B1 gallium phosphide by HSE06 → density of states within about 0.4 eV of the Fermi level 0.412 states/eV per atom, highest zone-centre vibration of the computed cell 279.5 cm⁻¹
trigonal ordered Sn₀.₅Ge₀.₅C₂ in P3m1, no. 156 by PBEsol → density of states within about 0.4 eV of the Fermi level 0.175 states/eV per atom
cubic ordered PtSi₁.₂₅Ge₀.₇₅ in P4̄3m, no. 215 by HSE06 → density of states within about 0.4 eV of the Fermi level 0.274 states/eV per atom, highest zone-centre vibration of the computed cell 370.4 cm⁻¹, energy of mixing from PtSi2 and PtGe2 in the Fm-3m structure 26.14 meV/atom
tetragonal ScSbSe in P4/nmm, no. 129 by SCAN → density of states within about 0.4 eV of the Fermi level 0.433 states/eV per atom
tetragonal BaSr₃Ni₄Si₄ in I4mm, no. 107, under biaxial strain of +0.75% in the (100) plane by optPBE-vdW → density of states within about 0.4 eV of the Fermi level 0.710 states/eV per atom, energy relative to the unstrained cell 0.462 meV/atom, mean in-plane stress, positive in tension 0.435 GPa
tetragonal Sc₃RuAg₂ in P4/mmm, no. 123 by r2SCAN+rVV10 → density of states within about 0.4 eV of the Fermi level 0.648 states/eV per atom
orthorhombic SrRh₂Sn₂ in Fmmm, no. 69 by r2SCAN+rVV10 → density of states within about 0.4 eV of the Fermi level 0.425 states/eV per atom
tetragonal ZrTaSi in P4/nmm, no. 129 by r2SCAN+rVV10 → density of states within about 0.4 eV of the Fermi level 0.433 states/eV per atom